Calculated properties

Calculations on holes in MoO2F2 (Cmcm, #63) with HSE06 with spin–orbit coupling yield a Seebeck coefficient at 600 K (doping 1e+18 per cm³) of 720 μV/K, a Seebeck coefficient at 600 K (doping 1e+19 per cm³) of 522 μV/K, a Seebeck coefficient at 600 K (doping 1e+20 per cm³) of 324 μV/K and a Seebeck coefficient at 600 K (doping 1e+21 per cm³) of 129 μV/K.

With HSE06 with spin–orbit coupling, we obtain for holes in LaBiO3 (lanthanum bismuth oxide) (R-3, #148) a Seebeck coefficient at 600 K (doping 1e+18 per cm³) of 762 μV/K, a Seebeck coefficient at 600 K (doping 1e+19 per cm³) of 563 μV/K, a Seebeck coefficient at 600 K (doping 1e+20 per cm³) of 366 μV/K and a Seebeck coefficient at 600 K (doping 1e+21 per cm³) of 176 μV/K.

With HSE06 with spin–orbit coupling, we obtain for holes in BaTiO3 (P21/m) a Seebeck coefficient at 600 K (doping 1e+18 per cm³) of 743 μV/K, a Seebeck coefficient at 600 K (doping 1e+19 per cm³) of 545 μV/K, a Seebeck coefficient at 600 K (doping 1e+20 per cm³) of 348 μV/K and a Seebeck coefficient at 600 K (doping 1e+21 per cm³) of 165 μV/K.

With r2SCAN with spin–orbit coupling, we obtain for holes in sulvanite-type Cu3VSe4 (remark: The undoped crystal's own electrons and holes change the coefficient by 10 μV/K or more up to 10¹⁸ per cm³ at 900 K, and the second set's often at heavier doping and lower temperature too. Those values hang on the gap, and on giving electrons and holes the same relaxation time. r2SCAN usually makes a gap too narrow. HSE06 gives these bands a gap of 1.69 eV) a Seebeck coefficient at 600 K (doping 1e+18 per cm³) of 665 μV/K, a Seebeck coefficient at 600 K (doping 1e+19 per cm³) of 468 μV/K, a Seebeck coefficient at 600 K (doping 1e+20 per cm³) of 276 μV/K and a Seebeck coefficient at 600 K (doping 1e+21 per cm³) of 111 μV/K.

With HSE06 with spin–orbit coupling, we obtain for electrons in breyite (CaSiO3) (P-1, #2) a Seebeck coefficient at 600 K (doping 1e+18 per cm³) of -491 μV/K, a Seebeck coefficient at 600 K (doping 1e+19 per cm³) of -296 μV/K and a Seebeck coefficient at 600 K (doping 1e+20 per cm³) of -122 μV/K.

With HSE06 with spin–orbit coupling, we obtain for holes in Sr4SbPO (I4mm, #107) a Seebeck coefficient at 600 K (doping 1e+18 per cm³) of 564 μV/K, a Seebeck coefficient at 600 K (doping 1e+19 per cm³) of 367 μV/K, a Seebeck coefficient at 600 K (doping 1e+20 per cm³) of 182 μV/K and a Seebeck coefficient at 600 K (doping 1e+21 per cm³) of 67 μV/K.

With HSE06 with spin–orbit coupling, we obtain for holes in SrLa4Al4TiO15 (Cmmm, #65) a Seebeck coefficient at 600 K (doping 1e+18 per cm³) of 783 μV/K, a Seebeck coefficient at 600 K (doping 1e+19 per cm³) of 584 μV/K, a Seebeck coefficient at 600 K (doping 1e+20 per cm³) of 387 μV/K and a Seebeck coefficient at 600 K (doping 1e+21 per cm³) of 195 μV/K.

With HSE06 with spin–orbit coupling, we obtain for holes in intermetallic Ca2ZnBi2 (Cmc21, #36) a Seebeck coefficient at 600 K (doping 1e+18 per cm³) of -21 μV/K, a Seebeck coefficient at 600 K (doping 1e+19 per cm³) of -9 μV/K and a Seebeck coefficient at 600 K (doping 1e+20 per cm³) of 67 μV/K.